Sn4Se3S (space group Pm); r2SCAN+rVV10; E$_{form}$: -0.49 eV atom⁻¹
ZrSnSe$_{4}$ (space group P2/m); HSE06; E$_{form}$: -0.92 eV atom⁻¹